Calculated properties

CaPd$_4$O$_8$ [R-3m, #166], keeping the CaNi$_4$O$_8$ lattice / r2SCAN meta-GGA / DOS within ~0.4 eV of E$_F$ 0.839 states/eV per atom
Nb$_2$TaAl [P4/mmm, #123] / WC / E$_{form}$ -0.16 eV/atom